First-principles data

formula	system	functional	remark	result
near-interface N dangling bond with two Si back bonds for Si3N4 on polar-oriented Al0.25Ga0.75N	3.3 Å into the amorphous Si3N4 from interface 2, the N face, (000-1), of Al0.25Ga0.75N against Si3N4, total charge +1, reaction: N-H + H on an anion → bare N + H2	HSE06	one path at one site in one model; the bonds that change differ from those named; an end point may not be fully relaxed; not checked against measurements	EIS relative to isolated DB⁰ + H2(g) + h⁺ at the Al0.25Ga0.75N VBM -5.63 eV
an N dangling bond (backed by two Ga and one Al) near the interface of SiO2 on the polar faces of Al0.25Ga0.75N	0.8 Å into the Al0.25Ga0.75N from interface 2, the N face, (000-1), of Al0.25Ga0.75N against SiO2, total charge +1, reaction: N-H + H on an anion → bare N + H2	r²SCAN	one path at one site in one model; not checked against measurements	EIS relative to isolated DB⁰ + H2(g) + h⁺ at the Al0.25Ga0.75N VBM -4.55 eV
N dangling bond with three Al back bonds close to the interface of Al2O3 on (0001) Al0.25Ga0.75N	1.1 Å into the Al0.25Ga0.75N from interface 2, the N face, (000-1), of Al0.25Ga0.75N against Al2O3, total charge +1, reaction: among the atoms of N-H + H on an anion, a step that breaks N-H, Al-O and O-H and forms N-H and O-H	HISS	one path at one site in one model; not checked against measurements	EIS relative to isolated DB⁰ + H2(g) + h⁺ at the Al0.25Ga0.75N VBM -5.59 eV; final-state energy relative to the isolated neutral dangling bond, gas-phase H2 and a hole at the Al0.25Ga0.75N VBM -4.70 eV